Computed values

Within r2SCAN+rVV10, Ba2PdHfO6 (Fm-3m, #225) is found to have a bulk modulus B_0 of 174 GPa.
Cs2NaYI6 (P2_1/c, #14) was studied in r²SCAN, where its bulk modulus B_0 equals 14 GPa.
Tl2In3Re5O20 (C2/c, #15) was studied in r²SCAN, where its bulk modulus B_0 equals 22 GPa.
KLaWO5 (P2_12_12_1, #19) was studied in r²SCAN, where its bulk modulus B_0 equals 45 GPa.
K2Na13 (P4_2/mnm, #136) was studied in r²SCAN, where its bulk modulus B_0 equals 7 GPa.
CsNi12CuZn9As2 (P4/mmm) was studied in PBEsol, where its bulk modulus B_0 equals 101 GPa.
Mn6Fe4Ge5Si (P1, #1) was studied in r²SCAN, where its bulk modulus B_0 equals 115 GPa.
Within LDA, V4RuPt7 (Cmm2) is found to have a bulk modulus B_0 of 297 GPa.